Si dangling bond (backed by two Si and one O) with added O near the interface of HfO2/SiO2 on Si(001), 0.6 Å into the Si from interface 1, the upper (001) face of Si against SiO2 by DFT (r2SCAN) (remark: one site in one model; a lower structure may be missing; the passivant also bonds to other atoms; the defect moves or rebonds away from this site; the same calculation in HSE06 missed its lab check) -> Fermi energy relative to the Si VBM at which charge states +1 and -1 are equally stable 0.61 eV